Ti2NbN3 in Pmmm, C substituting for N (site 3 of 4), 8.33% C by DFT (r2SCAN) => lattice constant a 3.046 Å, lattice constant b 4.307 Å, lattice constant c 9.157 Å, mean distance from the doped site to its 6 nearest neighbours 2.116 Å, change in volume per atom 0.498 %
TaWSe4 in Cm by PBE+D3(BJ) => formation energy -0.67 eV/atom
chalcopyrite lithium indium telluride in I-42d, Sn on the In site, 1 in 8 by MACE-MPA-0 (machine-learned potential) => substitution energy 0.63 eV
In3Ga3TeSe5 in Pm by TPSS (remark: doubtful: it includes the strain energy of another functional's geometry) => formation energy -0.38 eV/atom
InGaAl4N6 in Cm, S substituting for N (site 5 of 6), 16.7% S by DFT (PBE) => theoretical widest gap near the Fermi level 1.098 eV, theoretical gap between filled and empty levels 0.000 eV
In4Se3S in C2/m, ultrathin sheet, 1 layer by revPBE+D3 => theoretical smallest direct gap 1.793 eV
In3Al6CN8 in P1, far pair by SevenNet-0+D3(BJ) (machine-learned potential) => interaction energy of the pair (negative for attraction) -0.203 eV
Pt3S2Se4 in C2/m, neutral S on the Pt site (site 2 of 2), 27-atom cell by DFT (PBE) => density of states within about 0.4 eV of the Fermi level 0.238 states/eV per atom
Ru2GeSi in P21 by PET-MAD-S 1.6 (machine-learned potential) => bulk modulus 156 GPa
CsRbH4P2O8 in Pm by DFT (r2SCAN) (remark: doubtful) => hole mass (harmonic mean over directions) 5.186 m_e
Cu2Bi2Al2S3Cl8 in P63/m by PBE+D3 (remark: doubtful: it includes the strain energy of another functional's geometry) => formation energy -1.08 eV/atom
Ca6Ge2SO in Fm-3m by SevenNet-0 (machine-learned potential) => formation energy -1.29 eV/atom
GeSb2S4 in R3m by DFT-LDA => theoretical gap between filled and empty levels 0.185 eV, theoretical widest gap near the Fermi level 0.206 eV
In2Ga4PSb5 in Pm, Hg on the In site (next to 4 Sb), 1 in 4 by SevenNet-0 (machine-learned potential) => substitution energy 0.31 eV
Pb2SSe in Pmn21, (100)-oriented surface, 8.6 Å film by DFT (PBEsol) => surface energy 0.33 J/m2
ZrMoN2 in P-6m2, O substituting for N, 1 in 18 by r2SCAN+D3(BJ) => density of states within about 0.4 eV of the Fermi level 0.466 states/eV per atom
ScAgSn in P31m, neutral vacancy on the Sc sublattice, 27-atom cell by DFT (PBEsol) => density of states within about 0.4 eV of the Fermi level 0.419 states/eV per atom
Si9Ge3N16 in P1, neutral vacancy on the N sublattice (site 3 of 16), 28-atom cell by DFT (r2SCAN) => net spin moment of the cell 1 μB, largest spin moment on one atom 0.103 μB
TaMoN2 in P-3m1, (10-10)-oriented surface, 10.0 Å film by PBE+rVV10L => work function 4.31 eV
CuMnSb in I-4m2, Pb on the Sb site, 1 in 8 by DFT (r2SCAN) => density of states within about 0.4 eV of the Fermi level 0.221 states/eV per atom, net spin moment of the cell 0.084 μB, largest spin moment on one atom 4.105 μB
ThGeO4 in I41/a by DFT (r2SCAN) => lattice constant a 5.152 Å, lattice constant c 11.55 Å, density 7.990 g/cm³, mean distance to the nearest neighbour 1.873 Å, shortest distance between two atoms 1.769 Å; vs experiment: a = 5.141, c = 11.54 Å (scheelite), density 8.05 g/cm³ (scheelite (α), X-ray density)
3R-MoTe2 in R3m, sheet, 3 layers by rVV10 => theoretical band gap 0.81 eV; vs experiment: MoTe2 (phase not stated): optical gap 1.1 eV (monolayer, direct gap)
InLiO, (110)-cut slab, about 9 Å thick (on the ordered crystal's own axes), with Tl for the outermost In by WC => density of states within about 0.2 eV of the Fermi level 0.213 states/eV per atom
B19 MoIr in Pmma, (110) surface, 7.1 Å film by DFT (PBE) => density of states within about 0.2 eV of the Fermi level 1.096 states/eV per atom
Al4HfZrC5 in R3m, neutral vacancy on the C sublattice (site 3 of 5), 33-atom cell, from the pure elements by DFT (PBEsol) => formation energy 1.33 eV
Mg2PCl in P-6m2, (11-20) surface, 9.0 Å film by DFT (PBEsol) => theoretical smallest direct gap 1.764 eV
Zn5S2Se2Te in Imm2, (100) surface, 8.0 Å film by HSE03 => ionization energy 5.63 eV
calcium diantimonide, (010)-cut slab, about 9 Å thick, with Mg for the outermost Ca by DFT (r2SCAN) => density of states within about 0.2 eV of the Fermi level 0.399 states/eV per atom
B2 ScAg in Pm-3m, (110) surface, 9.7 Å film by DFT (PBE) => mean distance to the nearest neighbour 2.885 Å, distance between the film's outermost nuclei 7.256 Å, shortest distance between two atoms 2.861 Å
SnSi4C5 in I-4, neutral C on the Si site, 30-atom cell by DFT (PBEsol) => mean outward shift of the defect site's first shell of neighbours -0.232 Å, largest shift of a host atom 0.240 Å
4H-zinc sulphide in P63mc, (11-20)-oriented surface, 3.8 Å film by DFT-LDA => electron affinity 3.16 eV; vs experiment: ZnS (phase not stated): electron affinity 3.9 eV (300 K)
Hg3S2Te in P3m1, (11-20)-oriented surface, 8.8 Å film by PBE+D3(BJ) => theoretical smallest direct gap 0.755 eV